Computed values

compound & space group & system & theory & remark & density of states within about 0.4 eV of the Fermi level [states/eV per atom] \\
\hline
B2 CoAl & Pm-3m & Ni substituting for Co, 1 in 16 & r²SCAN & - & 0.491 \\
GaZn$_{3}$Sr & #107 & Al incorporated on the Ga sublattice, 1 out of 5 & GGA-PBEsol & - & 0.444 \\
Ga$_{2}$Rh$_{3}$V & #123 & Cd incorporated on the Ga sublattice, 1 out of 8 & HSE06 & - & 0.420 \\
CuRhTi$_{6}$ & #69 & Ag incorporated on the Cu sublattice, 1 out of 4 & r2SCAN+rVV10 & - & 0.995 \\
Cu$_{5}$AuPt$_{2}$ & #139 & Pd incorporated on the Cu sublattice (next to 8 Cu and 4 Pt), 1 out of 20 & r2SCAN+rVV10 & - & 0.421 \\
AlTi$_{4}$SiN$_{2}$ & #187 & neutral Al vacancy defect, periodic cell with 32 atoms & HISS & - & 0.378 \\
Zn$_{9}$Ru$_{2}$La$_{3}$ & #12 & - & r²SCAN & - & 0.605 \\
Al$_{4}$CuAg$_{2}$ & #44 & neutral Ag vacancy defect (next to 2 Ag, 9 Al and 1 Cu), periodic cell with 35 atoms & rev-vdW-DF2 & - & 0.340 \\
Al$_{2}$Cu$_{2}$Ca & #139 & Ga incorporated on the Al sublattice, 1 out of 10 & MVS & - & 0.432 \\
Al$_{4}$CuRh$_{3}$ & #47 & - & HISS & - & 0.270 \\
NiYP & #194 & neutral Ni-on-Y antisite (site 1 of 2), periodic cell with 36 atoms & LDA & doubtful: the average over energy may be far from the value at the Fermi level itself, and can even change the other way & 0.530 \\
NiB & #63 & - & optPBE-vdW & - & 0.342 \\